DFT results

Compound  Symmetry  Case  Theory  Remark  Surface energy [J/m²]
AuBS2(001)  I-42d  -  DFT-r2SCAN  perhaps lowered by a distortion  0.2
Th3P4-type Ti3N4(310)  -  -  DFT-r2SCAN  -  1.6
YPdSi2(061)  Cmcm  -  r²SCAN+rVV10  -  1.4
Sc2TcNi  P4/mmm  (101) surface  DFT-r2SCAN  -  1.6
Y3AlGeSi4(001)  I4_1md  -  DFT-r2SCAN  -  0.6
LiCdTiNbO6(010)  Pc  -  DFT-r2SCAN  -  0.9
Mn3SnGe2  P6/mmm  (10-10) surface  DFT-r2SCAN  -  1.1
Ba7Ru8O24(111)  Pm-3m  -  DFT-r2SCAN  -  1.0
Mg2RhIrIn2  P42/nnm  (100) surface  DFT (LDA)  -  1.6
Ca2LaTi3N6(001)  Pmmn  -  DFT-r2SCAN  -  1.1
Cs2ZrBi2  Ibam  (130) surface  DFT-r2SCAN  -  0.1
TaNbAs2(112)  Imm2  -  r²SCAN+rVV10  -  2.2
Ta2SiTe4  P-1  (010) surface  r²SCAN+rVV10  -  0.2
2H-SnS2(0001)  P-3m1  -  r²SCAN+rVV10  -  0.1
PtZn4(100)  Cm  -  DFT-r2SCAN  -  1.2
CaNb5In4(001)  P4/mmm  -  DFT-r2SCAN  -  0.6